DFT results

Within r²SCAN+D3(BJ)-ATM, a neutral Ta self-interstitial (Ta_i) in VTaO4 in #13 (24-atom cell, μi = μi(pure element)) (remark: doubtful: it includes the strain energy of another functional's geometry) is found to have a defect formation energy of 0.87 eV.

Within OFR2, a Fe dopant on a Co site (FeCo) (6-fold site) in Co2Al5 in #194 (substituted fraction x = 1/8) is found to have a density of states within about 0.4 eV of the Fermi level of 0.377 states/eV per atom.

Within HSE06, the (010) face of Cd2HgO3 in #44 (slab thickness = 10.8 Å) is found to have a theoretical smallest direct gap of 0.978 eV.

NaLuSeS in P2/m was studied in N12 (remark: doubtful: it includes the strain energy of another functional's geometry), where its energy of mixing from NaLuSe2 and NaLuS2 in the R-3m structure equals 13.17 meV/atom.

Within PET-OMat-S (machine-learned potential), a neutral N vacancy in K3H2GeNO3 in P-1 (40-atom cell, from the pure elements) is found to have a defect formation energy of 1.88 eV.

Within LDA, a neutral missing Mo atom (VMo) (site 3 of 3) in Mo3SnS6Se2 in #156 (calculated in a cell of 36 atoms) is found to have a density of states within about 0.4 eV of the Fermi level of 0.278 states/eV per atom.

Within r²SCAN+SOC, YSc2Rh3 in #123 is found to have a density of states within about 0.4 eV of the Fermi level of 0.415 states/eV per atom.

Within PBEsol, neutral antisite Mn on the Co sublattice (MnCo) in MnFe4CoNi2 in #10 (calculated in a cell of 32 atoms) (remark: doubtful) is found to have a mean outward shift of the defect site's first shell of neighbours of 0.004 Å and a largest shift of a host atom of 0.021 Å.